We ran HSE06 on r2SCAN geometries on an O atom (bonded to 3 In; 2.67 Å from the defect) at interstitial H (charge -1; as H on metal; nearest metals In at 1.9 Å, In at 2.0 Å, In at 3.0 Å, Zn at 3.5 Å and Zn at 3.6 Å) in amorphous InGaZnO_x (In/Ga/Zn molar ratio 2/1/3) (remark: such values missed their lab check; a learned potential made the glass; usually not the lowest form at this charge; includes a lasting rearrangement of the glass) and found that its ¹⁷O quadrupolar coupling constant C_Q is 5.65 MHz. When the Si-N cleavage reaction in silicon nitride wet etching by aqueous HF2⁻ (model cluster SiF3-N(SiH3)2) (6 additional explicit water molecules, 1 M etchant, associative mechanism) is calculated with LC-ωPBE-D3(BJ)/SMD//B3LYP-D4 (remark: this method missed its lab check), the reactant-complex free energy at 25 °C, referenced to the free reactants is 32.9 kJ mol⁻¹, the Gibbs free energy at 25 °C of adduct intermediate Int1 referenced to the infinitely separated reactants is -23.9 kJ mol⁻¹, the G_rel of the second TS (H transfer and Si–F bond formation, 25 °C, zero at the isolated reactants) is 12.5 kJ mol⁻¹, the Gibbs free energy of the second intermediate (adduct) relative to the separated reactants at 25 °C is -21.7 kJ mol⁻¹, the Gibbs energy ΔG of transition state 3 (involving 2 hydrogen transfers) at 25 °C referenced to the reactants at infinite separation is -10.6 kJ mol⁻¹ and the relative free energy ΔG of the adduct INT3 at 25 °C with the separated reactants as reference is -62.6 kJ mol⁻¹.